Simulation summary

Compound  Space group  Case  Functional  Density of states within about 0.2 eV of the Fermi level [states/eV per atom]
Sr2Al3  Fdd2  -  DFT-r2SCAN  0.553
Ti2VSi3  Amm2  at 4 GPa  DFT-HSE06  0.314
RuAl5  P-62m  -  r²SCAN+rVV10  0.398
ordered TiPtNiIn0.5Al0.5  P-4m2  pressure: 6 GPa  DFT-PBEsol  0.791